Calculated properties

At the r2SCAN meta-GGA level, a Pd atom occupying a Ga lattice site in β-Ga2O3 (on the Ga site with 6 O neighbours at a mean 2.00 Å, net spin 0 μB at charge +1 and 1 μB at charge 0) (remark: from an extrapolated curve; such barriers missed their lab check, and real ones can be far lower) shows a classical electron capture barrier at charge +1 from the configuration coordinate diagram of 0.01 eV.
At the r2SCAN on HSE06 geometries level, a pair made of a S atom occupying a C lattice site and a vanadium atom occupying a Si lattice site in 4H-SiC (4H polytype, charge +2, spin 1/2, on the quasi-cubic site of C and the quasi-cubic site of Si, about Cs symmetry, nucleus: Si with 4 C at 1.86 to 1.90 Å, 3.23 Å from the atom with the most spin, mean of 2 alike) shows a Voronoi spin population of the atom of 0.004 electrons.
According to HSE06-D3(BJ)//r2SCAN+rVV10, the etch step (*O)3SiF + HF(g) + NH3(g) → (*O)2SiF2 + *OH + NH3(g) (HF breaking the Si-O back bond, with NH3 as the proton's relay) on amorphous SiO2 with 4.1 F per nm² (at the Si that starts bonded to F at 1.56, O at 1.61, O at 1.62 and O at 1.64 Å, whose 1.64 Å bond breaks, 1.45 nm² cell) (remark: r2SCAN+rVV10 missed its lab check on barriers; one patch of a glass that a learned potential made; one site of one small amorphous model; the surface is metastable, as it has a lower form) has an Ea (from the adsorbed state) of 0.41 eV, a barrier height relative to the separated reactants of -0.81 eV, an E(TS) − E(adsorbed products) of 1.22 eV and a largest forward energy span between any two states of the reaction profile, including desorption of 0.84 eV.
According to LAK on r2SCAN geometries, an O atom (bonded to 1 In and 2 Ga at 1.88 to 2.17 Å) in indium gallium oxide (amorphous, 1 In per 1 Ga) (defect-free, quenched sample 6) (remark: such values missed their lab check; a learned potential made the glass) has a ¹⁷O quadrupole coupling constant (C_Q) of 2.81 MHz.
According to HSE06 hybrid DFT, a Ga vacancy near the Al2SiO5/GaN(0001) interface (0.8 Å into the GaN from interface 1, the Ga face, (0001), of GaN against Al2SiO5, at a site bonded to 3 N + 1 O) (remark: one site in one model; the defect moves or rebonds away from this site; includes a wider rearrangement of the stack; not converged with the cell's size; a broken-symmetry spin state; this method missed its lab check) has a spacing of the (q/q−1) and (q+1/q) charge transition levels, U_eff = ε(q/q−1) − ε(q+1/q), at q = +1 of 0.18 eV.
At the HSE06 ΔSCF on r2SCAN+rVV10 geometries level, a C atom (bonded to H and 2 O) of intact adsorbed HCOOH on fluorinated anatase TiO2(101), with 5.2 terminal F and 5.2 bridging F per nm² (coverage 0.86 per nm²) (remark: its lab check passed, but had no case like this; less sure, as electrons probably drifted into a level that the hole pulls down) shows an EB(C 1s) (adsorbate-free surface E_vac = 0, calibrated to one experimental line) of 296.45 eV.
At the r2SCAN meta-GGA level, a Ga atom (neighbours O at 1.82, 1.91, 1.91, 1.95 and 1.96 Å; nearest metal Ga at 2.87 Å) in indium gallium oxide (amorphous, 1 In per 5 Ga) (defect-free, quenched sample 5) (remark: not checked against measurements; a learned potential made the glass) shows an initial-state ΔBE(Ga 1s) vs. the Ga mean in the defect-free film of -0.42 eV.
At the ωB97M-V//r2SCAN+rVV10 level, the reaction Hf(Me2amd)2* + 2 F* → HfF2(Me2amd)2(g) (Me2amd = N,N'-dimethylacetamidinate) at the added Hf atom (originally bonded to 6 F) on (100) surface of HfF4 with one extra HfF4 unit (1.52 nm² cell) (remark: not checked against measurements) shows an etch product desorption energy of 3.48 eV.